Ga2O3 (amorphous), Ga atom (neighbours O at 1.80, 1.83, 1.85 and 1.86 Å; nearest metal Ga at 2.99 Å; 3.25 Å from the defect) at an O vacancy (charge +1; the missing O was bonded to 3 Ga; nearest metals Ga at 1.9 Å, Ga at 2.2 Å, Ga at 2.3 Å, Ga at 3.3 Å and Ga at 3.4 Å) by LAK on r2SCAN geometries (remark: not checked against measurements; a learned potential made the glass; the isotropic part lacks core polarization; this form is never the stable one in HSE06) -> a_iso for ⁶⁹Ga -21.9 MHz, smallest-magnitude ⁶⁹Ga A-tensor principal value -20.4 MHz, intermediate-magnitude principal component of the gallium-69 hyperfine interaction -22.2 MHz, ⁶⁹Ga HFC tensor principal value of greatest magnitude -23.0 MHz
InGaZnO4 (amorphous), Ga atom (neighbours O at 1.83, 1.85, 1.86 and 1.92 Å; nearest metal Zn at 2.89 Å; 6.32 Å from the defect) at an O vacancy holding one H (charge 0; as H on metal; the missing O was bonded to 3 In and 1 Zn; nearest metals In at 2.1 Å, Zn at 2.3 Å, In at 2.5 Å, In at 2.8 Å and Ga at 3.0 Å) by LAK on r2SCAN geometries (remark: not checked against measurements; a learned potential made the glass; the isotropic part lacks core polarization; this form is never the stable one in HSE06) -> a_iso for ⁶⁹Ga -68.8 MHz, smallest-magnitude ⁶⁹Ga A-tensor principal value -58.1 MHz, intermediate-magnitude principal component of the gallium-69 hyperfine interaction -74.0 MHz, ⁶⁹Ga HFC tensor principal value of greatest magnitude -74.1 MHz